First-principles data

| Crystal | Space group | System | Method | Remark | Result |
|---|---|---|---|---|---|
| titanium disilicide | Cmcm, orthorhombic | hydrogen interstitial (H_i) | PBEsol + defect scattering theory | not checked against measurements | orientationally averaged specific residual resistivity (dilute limit) 3.30 μΩ cm per at.% |
| copper dialuminide | I4/mcm, tetragonal | tungsten substituting for copper (W_Cu) | PBEsol + defect scattering theory | not checked against measurements | orientationally averaged specific residual resistivity (dilute limit) 17.7 μΩ cm per at.% |
| calcium disilicide | R-3m, rhombohedral | chlorine interstitial (Cl_i) | r2SCAN + defect scattering theory | not checked against measurements; a host atom left its site as it relaxed | orientationally averaged specific residual resistivity (dilute limit) 106 μΩ cm per at.%; dρ_0,a/dc (c → 0) 74.5 μΩ cm per at.%; c-axis residual resistivity per atomic percent in the dilute limit 170 μΩ cm per at.% |
| rhodium monosilicide | Pnma, orthorhombic | off-center N on the Si site | RPBE + defect scattering theory | not checked against measurements; only the initial slope, as a whole at.% may add far less | orientationally averaged specific residual resistivity (dilute limit) 190 μΩ cm per at.% |
| Al3Ru2 | I4/mmm, tetragonal | off-center C on the Al site, 2a sublattice of Al | RPBE + defect scattering theory | not checked against measurements | orientationally averaged specific residual resistivity (dilute limit) 33.3 μΩ cm per at.% |
| AuAl | P21/m | interstitial Cl, cell with β = 92° | PBEsol + defect scattering theory | not checked against measurements; a host atom left its site as it relaxed; may depend on the cell's size | orientationally averaged specific residual resistivity (dilute limit) 27.2 μΩ cm per at.% |
| IrAl3 | P63/mmc, hexagonal | missing aluminum atom (v_Al), Al site, Wyckoff 2b | LAK + defect scattering theory | not checked against measurements; the lattice has imaginary phonons in one or more functionals; may not be converged with the cell's size | orientationally averaged specific residual resistivity (dilute limit) 19.5 μΩ cm per at.% |
| vanadium disilicide | P6222, hexagonal | platinum substituting for silicon (Pt_Si) | RPBE + defect scattering theory | not checked against measurements; only the initial slope, as a whole at.% may add far less | orientationally averaged specific residual resistivity (dilute limit) 65.2 μΩ cm per at.% |
| nickel monosilicide | Pnma, orthorhombic | chromium substituting for silicon (Cr_Si) | PBEsol + defect scattering theory | not checked against measurements | orientationally averaged specific residual resistivity (dilute limit) 17.8 μΩ cm per at.% |
| platinum monosilicide | Pnma, orthorhombic | cobalt substituting for silicon (Co_Si) | PBEsol + defect scattering theory | not checked against measurements; the crystal distorts easily, so it may depend on the cell; the functionals differ widely | orientationally averaged specific residual resistivity (dilute limit) 32.7 μΩ cm per at.%; dρ_0,a/dc (c → 0) 27.6 μΩ cm per at.%; b-axis residual resistivity per atomic percent in the dilute limit 31.6 μΩ cm per at.%; c-axis residual resistivity per atomic percent in the dilute limit 39.0 μΩ cm per at.% |
| cobalt disilicide | Fm-3m, cubic | silicon interstitial (Si_i), with one Co atom displaced off-site | RPBE + defect scattering theory | not checked against measurements; less reliable, as a host atom has left its site | residual resistivity per atomic percent in the dilute limit 15.2 μΩ cm per at.% |
| metallic silver | Fm-3m, cubic | substitutional tungsten dopant (W_Ag) | PBEsol + defect scattering theory | it's magnetic in only some functionals; its electronic state is unsure | residual resistivity per atomic percent in the dilute limit 19.7 μΩ cm per at.% |